At the r2SCAN meta-GGA level, Ca5Pd6Ge6 (No. 229) shows an intensity reflection coefficient at 450 nm of 41 %, an intensity reflection coefficient at 550 nm of 49 %, an intensity reflection coefficient at 633 nm of 43 % and an intensity reflection coefficient at 650 nm of 41 %. At the r2SCAN meta-GGA level, Ca2Co2Rh2IrB4 (No. 69) shows an intensity reflection coefficient at 450 nm of 42 %, an intensity reflection coefficient at 550 nm of 45 %, an intensity reflection coefficient at 633 nm of 47 % and an intensity reflection coefficient at 650 nm of 48 %. At the r2SCAN meta-GGA level, SrCaLa2Co (No. 123) shows an intensity reflection coefficient at 450 nm of 52 %, an intensity reflection coefficient at 550 nm of 57 %, an intensity reflection coefficient at 633 nm of 56 % and an intensity reflection coefficient at 650 nm of 56 %. At the r2SCAN meta-GGA level, Rh2HfSn (I4/mmm) shows an intensity reflection coefficient at 450 nm of 54 %, an intensity reflection coefficient at 550 nm of 54 %, an intensity reflection coefficient at 633 nm of 49 % and an intensity reflection coefficient at 650 nm of 49 %. According to r2SCAN meta-GGA, Mg5Cu6Al (No. 71) has an intensity reflection coefficient at 450 nm of 80 %, an intensity reflection coefficient at 550 nm of 78 %, an intensity reflection coefficient at 633 nm of 67 % and an intensity reflection coefficient at 650 nm of 66 %. At the r2SCAN meta-GGA level, Ti8CN4 (No. 166) shows an intensity reflection coefficient at 450 nm of 52 %, an intensity reflection coefficient at 550 nm of 52 %, an intensity reflection coefficient at 633 nm of 52 % and an intensity reflection coefficient at 650 nm of 53 %. At the r2SCAN meta-GGA level, ErMn2Si2 (I4/mmm) shows an intensity reflection coefficient at 450 nm of 47 %, an intensity reflection coefficient at 550 nm of 48 %, an intensity reflection coefficient at 633 nm of 50 % and an intensity reflection coefficient at 650 nm of 51 %. At the r2SCAN meta-GGA level, Ca3Pd4Sn2P2 (No. 164) shows an intensity reflection coefficient at 450 nm of 53 %, an intensity reflection coefficient at 550 nm of 49 %, an intensity reflection coefficient at 633 nm of 43 % and an intensity reflection coefficient at 650 nm of 40 %. At the r2SCAN meta-GGA level, Pt2AuTe3 (No. 164) shows an intensity reflection coefficient at 450 nm of 62 %, an intensity reflection coefficient at 550 nm of 61 %, an intensity reflection coefficient at 633 nm of 63 % and an intensity reflection coefficient at 650 nm of 63 %. According to r2SCAN meta-GGA, Zr3Ru2Ag (No. 123) has an intensity reflection coefficient at 450 nm of 46 %, an intensity reflection coefficient at 550 nm of 52 %, an intensity reflection coefficient at 633 nm of 55 % and an intensity reflection coefficient at 650 nm of 56 %. According to r2SCAN+rVV10, Y3InTe (No. 11) has an intensity reflection coefficient at 450 nm of 40 %, an intensity reflection coefficient at 550 nm of 40 %, an intensity reflection coefficient at 633 nm of 45 % and an intensity reflection coefficient at 650 nm of 45 %. According to r2SCAN meta-GGA, Pd4Au4Bi (I4/mmm) has an intensity reflection coefficient at 450 nm of 56 %, an intensity reflection coefficient at 550 nm of 59 %, an intensity reflection coefficient at 633 nm of 63 % and an intensity reflection coefficient at 650 nm of 64 %.